First-principles data

NaCe₂Ag₃S₆ (C2/m, #12) was studied in r²SCAN, where its Vzz at the Na nucleus equals 0.27 ×10²¹ V/m², its Na quadrupolar asymmetry parameter ηQ equals 0.66, its Na quadrupolar coupling constant CQ (absolute value) equals 0.670 MHz and its highest zero-field quadrupole resonance frequency of the Na nuclei equals 0.358 MHz.

Within r2SCAN+rVV10, Rb10Te4Se (I4/m) is found to have a Vzz at the Te nucleus of 0.69 ×10²¹ V/m², a Te quadrupolar asymmetry parameter ηQ of 0.98, a Vzz at the Se nucleus of 0.028 ×10²¹ V/m² and a Se quadrupolar asymmetry parameter ηQ of 0.00.